DFT results

| compound | case | functional | remark | result |
|---|---|---|---|---|
| (11-20)-oriented α-AlF3 | reaction Al* + 3 F* + HCl(g) → Al vacancy + AlF2Cl(g) + HF(g) at a top Al atom (originally bonded to 5 F), in-plane supercell area: 1.39 nm2 | ωB97M-V//r2SCAN+rVV10 | r2SCAN+rVV10 missed its lab check on which materials etch | net reaction energy per atom removed 4.27 eV |
| gas-phase ZnCl⁺ production via e⁻ + Zn(GeH3)Cl → ZnCl⁺ + GeH3 + 2e⁻ | - | ωB97M-V//ωB97X-D3(BJ) | not checked against measurements | 0 K thermochemical limit for the reaction 11.84 eV |
| bare Pt(111) | reaction Hf(NMe2)4 → Hf(NMe2)3* + NMe2* (Hf(NMe2)4 = tetrakis(dimethylamido)hafnium) at a full inhibitor layer of acetylacetone (enol) (bound by Hacac → C5H7O2* + ½ H2; 2.4 per nm²), 1.67 nm² cell | rev-vdW-DF2//r2SCAN+rVV10 | not checked against measurements; from a constrained structure, not a true saddle; other bonds change too; the inhibitors move aside, over an unknown barrier | ΔETS (vs. separated reactants) 0.82 eV; surface reaction barrier starting from the adsorbed state 1.51 eV; inhibitor-induced shift in transition-state energy (inhibited minus uninhibited surface, each at its best site) 3.38 eV |
| C2/m β-Ga2O3 with 5.56% Br-for-O substitution (3.2×10²¹ dopants per cm³) | periodic array of neutral dopants, site beside 3 Ga (1 of them tetrahedral), at the undoped r2SCAN lattice, no spin-orbit coupling | TASK on r2SCAN geometries | the same calculation in HSE06 missed its lab check; forms that distort the whole host were lower | calculated bandgap shift of the undoped host with the same number of added electrons and a uniform compensating background -0.112 eV; optical band gap widening (undoped host, same electron concentration, jellium background) 1.733 eV; optical effective mass for the same electron doping modelled by a uniform neutralising background instead of dopants 0.593 m₀; unscreened plasma frequency of the undoped host with the same number of electrons in a jellium background 2.72 eV |